crystal; system; method; remark; interstitial-solute segregation energy to the TaN fracture surface from bulk CuAl2 (negative for favorable segregation) [eV]
interstitial C at the coincidence interface of Al-terminated θ-CuAl2(001) with N-terminated WC-type TaN(0001); one solute atom per 1.08 nm², matched at 3:15 surface cells, rotated by 15°, TaN strained by 0.1% and -3.7%; r2SCAN meta-GGA; "not checked against measurements; an idealized interface, with no sites tried inside the TaN; the fracture surfaces are metastable; the conductor would break within itself first"; -0.34